Formula  Symmetry  Case  Theory  Remark  Defect formation enthalpy ΔHf [eV]
tetragonal O8 Sc1 Si2 Ta1  I4̄  neutral Si vacancy defect (site 1 of 2), 48-atom cell, μi = μi(pure element)  HSE  -  14.34
hexagonal Co1 Ni3  P6̄m2  neutral Ni vacancy defect (next to 12 Ni), 36-atom supercell, Ni-rich conditions  r²SCAN  -  1.53
orthorhombic Ag3 Pd1  Pmmn  neutral Ag antisite on the Pd site, 32-atom supercell, Pd-rich conditions  GGA-PBEsol  -  0.21
monoclinic Si6 Sn1  C2/m  neutral Si vacancy defect (site 6 of 6), 42-atom supercell, Sn-rich conditions  GGA-PBEsol  -  1.85
tetragonal Hf12 In3 Mg1  P4/mmm  neutral In antisite on the Hf site (site 2 of 5), 32-atom cell, μi = μi(pure element)  r²SCAN  -  -0.09
rhombohedral CsPbF₃  -  neutral F vacancy defect, 30-atom cell, μi = μi(pure element)  GGA-PBEsol  -  5.01
hexagonal ordered W₀.₇₅Mo₀.₂₅Se₀.₅Te₁.₅  P6̄m2  neutral Se antisite on the Te site (site 1 of 3), 36-atom cell, μi = μi(pure element)  rev-vdW-DF2  doubtful: it includes the strain energy of another functional's geometry  -0.91
rhombohedral Ga1 Pt1 Sc4 Zn2  R3̄m  neutral Sc antisite on the Zn site, 32-atom cell, μi = μi(pure element)  PET-OMAD-S (machine-learned potential)  -  1.12
Ta2VC2Si  I4mm  neutral Si-on-Ta antisite (5-fold site), 30-atom cell, from the pure elements  r2SCAN+SOC  -  3.67
Y2PtGa8  P4/mmm  neutral C interstitial, 44-atom cell, from the pure elements  GGA-PBEsol  -  2.03
beta-TeI  C2/m  neutral Te vacancy defect (5-fold site), 24-atom supercell, I-rich conditions  r2SCAN+D4+SOC  doubtful: it includes the strain energy of another functional's geometry  0.61
Si7C2Ge5  C2  neutral C-on-Ge antisite (site 3 of 3), 56-atom cell, from the pure elements  DFT-LDA  doubtful: it includes the strain energy of another functional's geometry  2.01
trigonal Pt3 S4 Se4 Sn1  P3m1  neutral S antisite on the Pt site (site 2 of 3), 48-atom cell, μi = μi(pure element)  rVV10  -  1.73
TiNb2Ru4Al  R-3m  neutral Nb-on-Ti antisite, 32-atom cell, from the pure elements  r²SCAN  -  1.38
vacancy-ordered double perovskite Cs2TeCl6  Fm-3m  neutral Te-on-Cl antisite, 36-atom cell, from the pure elements  GGA-PBEsol  -  2.80
tetragonal Al1 Ni1 Ti2  P4/mmm  neutral H in an interstitial position, 32-atom cell, μi = μi(pure element)  MACE-MPA-0 (machine-learned potential)  -  -0.36
triclinic Ga2 S2 Te2 Zn1  P1  neutral S vacancy defect (site 2 of 2), 35-atom cell, μi = μi(pure element)  r²SCAN  -  2.85
tetragonal ordered Ga₀.₂₅Al₀.₇₅Sb  I4̄2m  neutral Al vacancy defect (site 2 of 2), 32-atom cell, μi = μi(pure element)  GGA-PBEsol  doubtful  2.18
Ga6AlN7  Cm  neutral Ga vacancy (site 1 of 6), 28-atom cell, from the pure elements  r2SCAN+rVV10  -  7.56
Pt2NiCu5  Pbam  neutral Cu-on-Pt antisite, 32-atom cell, from the pure elements  SOGGA  doubtful: it includes the strain energy of another functional's geometry  0.51
cubic Hf1 Pd1 Pt1 Sc1  F4̄3m  neutral Pt vacancy defect, 32-atom cell, μi = μi(pure element)  r2SCAN+SOC  doubtful: it includes the strain energy of another functional's geometry  3.25
Mg2LaAg  F-43m  neutral Mg vacancy (next to 4 Ag and 4 Mg), 64-atom cell, from the pure elements  GGA-PBEsol  -  1.58
trigonal ordered PtS₀.₆Se₁.₂Te₀.₂  P3m1  neutral Li in an interstitial position, 45-atom cell, μi = μi(pure element)  rVV10  -  -1.26
FeAl5  I4/mcm  neutral Fe vacancy, 24-atom cell, Al-rich  r²SCAN  -  1.02
KAgCdS2  P2/c  neutral S interstitial, 30-atom cell, from the pure elements  PET-OMat-S (machine-learned potential)  -  0.62
monoclinic Bi1 In2 Sb1 Te4  P2/m  neutral In antisite on the Bi site, 32-atom cell, μi = μi(pure element)  PET-OMat-S (machine-learned potential)  -  -0.29
Sr3SbBr3  Pm-3m  neutral Sb-on-Br antisite, 28-atom cell, from the pure elements  MACE-MPA-0+D3(BJ) (machine-learned potential)  -  3.83
hexagonal In2 Rh3 Y3  P6₃/mcm  neutral Y vacancy defect, 32-atom cell, μi = μi(pure element)  HSE  doubtful: it includes the strain energy of another functional's geometry  3.46
hexagonal Al2 Ca1 Si2  P6₃/mmc  neutral Si vacancy defect, 30-atom cell, μi = μi(pure element)  HSE  doubtful: it includes the strain energy of another functional's geometry  1.86
tetragonal Cu4 Sc1 Y5  P4/mmm  neutral Sc antisite on the Cu site (site 1 of 2), 40-atom cell, μi = μi(pure element)  r2SCAN+SOC  doubtful: it includes the strain energy of another functional's geometry  1.63
K3H2GeNO3  P-1  neutral N vacancy, 40-atom cell, from the pure elements  r²SCAN  -  3.32
tetragonal Ag2 Pd9 Sn1  P4/mmm  neutral Pd vacancy defect (site 3 of 4), 24-atom cell, μi = μi(pure element)  r2SCAN+SOC  doubtful: it includes the strain energy of another functional's geometry  1.25